- MnPd12Au3 (No. 123), Zn replacing Pd (site 5 of 5), 1/24 substitution: r2SCAN+rVV10 density of states within about 0.4 eV of the Fermi level 0.925 states/eV per atom, spin polarisation near the Fermi level -7.44 %, largest spin moment on one atom 4.262 μB
- (010) BaGaSnSb3 surface (No. 11), 9.0 Å thick film: TASK electron affinity 3.7 eV
- Ga2AlP3 (P-4m2), neutral Ga vacancy (site 2 of 3), 48-atom cell, from the pure elements: HSE06 hybrid DFT (remark: doubtful: it includes the strain energy of another functional's geometry) formation energy 5.4 eV
- SrLaIr2Ga2 (No. 164): vdW-DF-cx density of states within about 0.2 eV of the Fermi level 0.661 states/eV per atom
- PdCoO2 delafossite, Na replacing Pd, 1/7 substitution: GGA-PBEsol density of states within about 0.4 eV of the Fermi level 0.554 states/eV per atom
- GeTe2 (No. 15): GGA-PBEsol density of states within about 0.2 eV of the Fermi level 0.216 states/eV per atom
- (11-20) YAgSe2 surface (No. 164), 4.0 Å thick film: mBEEF electron affinity 3.8 eV
- MgCdZn6S8 (P-42m), neutral Zn vacancy (site 3 of 3), 32-atom cell, from the pure elements: r2SCAN meta-GGA formation energy 4.6 eV